First-principles data

- W diffusion along the Σ13 (510)[001] symmetric tilt grain boundary in bcc Mo: DFT (PBEsol) (remark: the same calculation in r2SCAN missed its lab check; may depend on the cell's width) W interstitial(cy) migration barrier along [1-50] 3.92 eV